First-principles data

SSe$_5$Sn$_3$, 2D sheet, +2% in-plane biaxial strain by LDA => reciprocal of the direction-averaged inverse hole effective mass 0.429 m0